[HISS] wurtzite gallium mononitride [P63mc, no. 186], vacancy–P complex (VGa–PN), net magnetization 0 μB (q = -1), 1 μB (q = -2) (remark: the same atoms are lower as another defect): configuration-coordinate difference ΔQ between the q = -1 and q = -2 equilibrium geometries = 4.48 amu^½ Å, peak atomic displacement for the -1/-2 charge-state pair = 0.57 Å